| formula | symmetry | case | functional | remark | A_iso(²⁹Si) [MHz] | silicon-29 dipolar hyperfine coupling constant (A∥ − A_iso)/2 [MHz] |
|---|---|---|---|---|---|---|
| 4H-SiC | - | substitutional Mg on the Si site complexed with interstitial H (Mg(Si)–H(i)), 4H polytype, charge +1, spin 1, on the quasi-cubic site of Si, about Cs symmetry, nucleus: Si with 4 C at 1.85 to 1.90 Å, 3.74 Å from the atom with the most spin | PBEsol on HSE06 geometries | the isotropic part lacks core polarization | 6.39 | 0.16 |
| diamond cubic Si | Fd-3m | interstitial Os, charge 0, spin 1, about Td symmetry, nucleus: Si with 4 Si at 2.32 to 2.39 Å and 1 Os at 2.45 Å, 2.45 Å from the atom with the most spin, mean of 4 alike | r²SCAN on HSE06 geometries | the isotropic part lacks core polarization | -19.7 | 5.16 |